Calculated properties

| crystal | method | remark | log10 kf(200 °C) in s⁻¹ | log10 kf(300 °C) in s⁻¹ | log10 kf(400 °C) in s⁻¹ | log10 of the site-normalized backward rate constant in s⁻¹ at unit coverages, 300 °C | log10 of the reactive sticking coefficient at 300 °C |
|---|---|---|---|---|---|---|---|
| elementary step CH3CH(CH3)NCHCHNC(CH2)CH3* → CH3CH(CH3)NCHCHNC(CH)CH3* + H* at the Al/Co-terminated (110) surface of CoAl | harmonic transition-state theory on RPBE//rev-vdW-DF2 | the program warned about an electronic state | 11.2 | 11.6 | 11.9 | 7.8 | 0.0 |